Simulation summary

[r²SCAN-D4//ωB97X-D3(BJ)] the gas-phase dissociative ionization e⁻ + SeOF3 → SeOF2 + F⁺ + 2 e⁻ (remark: not checked against measurements): thermochemical threshold energy at 0 K = 18.68 eV
[CCSD(T)//ωB97X-D3(BJ)] dissociative attachment process e + SnH₃(OH) → H⁻ + SnH₂(OH) in the gas phase (remark: not checked against measurements): thermochemical threshold energy at 0 K = 2.45 eV
[B2GP-PLYP-D3(BJ)//ωB97X-D3(BJ)] ionizing collision of an electron with a free TeOCl molecule producing TeO + Cl⁺ + 2e (remark: not checked against measurements): thermochemical threshold energy at 0 K = 15.28 eV
[ωB97M-V//ωB97X-D3(BJ)] dissociative attachment process e + TeO₃ → O⁻ + TeO₂ in the gas phase (remark: not checked against measurements): thermochemical threshold energy at 0 K = 0.23 eV
[r²SCAN-D4//ωB97X-D3(BJ)] the gas-phase dissociative electron attachment e⁻ + Ti(allyl)Cl3 → Ti(allyl)Cl2 + Cl⁻ (remark: not checked against measurements): thermochemical threshold energy at 0 K = 0.12 eV
[r²SCAN-D4//ωB97X-D3(BJ)] gas-phase dissociative electron attachment e⁻ + BH(NMe2) → BH⁻ + NMe2 (remark: not checked against measurements): thermochemical threshold energy at 0 K = 4.42 eV
[CCSD(T)//ωB97X-D3(BJ)] gas-phase dissociative electron attachment e⁻ + SiMe2I → SiMeI⁻ + CH3 (remark: not checked against measurements): thermochemical threshold energy at 0 K = 1.17 eV
[CCSD(T)//ωB97X-D3(BJ)] gas-phase dissociative electron attachment e⁻ + c-C2H4O → C2H3O⁻ (SMILES [CH]1CO1) + H, parent molecule: ethylene oxide (remark: not checked against measurements): thermochemical threshold energy at 0 K = 3.91 eV
[PBE0-D3(BJ)//ωB97X-D3(BJ)] gas-phase dissociative ionization e⁻ + CuF(dmap) → CuF⁺ + dmap + 2 e⁻, dmap: 1-dimethylamino-2-propoxo (remark: not checked against measurements): thermochemical threshold energy at 0 K = 13.67 eV
[B2GP-PLYP-D3(BJ)//ωB97X-D3(BJ)] the gas-phase dissociative ionization e⁻ + Re(NMe2) → Re⁺ + NMe2 + 2 e⁻ (remark: not checked against measurements): thermochemical threshold energy at 0 K = 10.17 eV
[CCSD(T)//ωB97X-D3(BJ)] the gas-phase dissociative electron attachment e⁻ + HSCH2CH2SH → HSCH2CH2S + H⁻, parent molecule: 1,2-ethanedithiol (remark: not checked against measurements): thermochemical threshold energy at 0 K = 2.96 eV
[B2GP-PLYP-D3(BJ)//ωB97X-D3(BJ)] the gas-phase dissociative ionization e⁻ + GeBr2I2 → GeBr2I + I⁺ + 2 e⁻ (remark: not checked against measurements): thermochemical threshold energy at 0 K = 12.67 eV
[r²SCAN-D4//ωB97X-D3(BJ)] gas-phase dissociative ionization e⁻ + InH2(NMe2) → InH(NMe2) + H⁺ + 2 e⁻ (remark: not checked against measurements): thermochemical threshold energy at 0 K = 16.54 eV
[PBE0-D3(BJ)//ωB97X-D3(BJ)] dissociative attachment process e + TeHI → H⁻ + TeI in the gas phase (remark: not checked against measurements): thermochemical threshold energy at 0 K = 1.85 eV
[B2GP-PLYP-D3(BJ)//ωB97X-D3(BJ)] gas-phase ion-pair formation e⁻ + SiH2(OEt)2 → SiH(OEt)2⁺ + H⁻ + e⁻ (remark: not checked against measurements): thermochemical threshold energy at 0 K = 9.53 eV
[CCSD(T)//ωB97X-D3(BJ)] gas-phase dissociative ionization e⁻ + AlCl(OSiMe3) → AlCl⁺ + OSiMe3 + 2 e⁻ (remark: not checked against measurements): thermochemical threshold energy at 0 K = 12.99 eV